Calculated properties

When the reaction Al(CH$_{3}$CH(CH$_{2}$)CH$_{3}$)2(EtCp)* → Al(CH$_{3}$CH(CH$_{2}$)CH$_{3}$)2* + (EtCp)* on Al/Ru-terminated RuAl(110) is calculated with rev-vdW-DF2, the Al-C separation at the saddle point for the dissociating bond is 2.75 Å, the TS imaginary mode frequency with a frozen slab (absolute value) is 105 cm-1, the net QTAIM charge on the adsorbate in the transition state is -0.16 e and the ZPE correction to the forward barrier is 0.02 eV.
When the elementary step Al(CH$_{3}$)$_{3}$* → Al(CH$_{3}$)$_{2}$* + CH$_{3}$* on Ru(10$\bar{1}$5) in the presence of 7.4 preadsorbed CH$_{3}$ per nm² (supercell area of 1.35 nm²) is calculated with rev-vdW-DF2 (remark: the layer rearranges into a higher form than its reference, and a lower one may exist), the Al-C separation at the saddle point for the dissociating bond is 2.76 Å, the TS imaginary mode frequency with a frozen slab (absolute value) is 42 cm-1, the net QTAIM charge on the adsorbate in the transition state is 0.53 e and the ZPE correction to the forward barrier is 0.00 eV.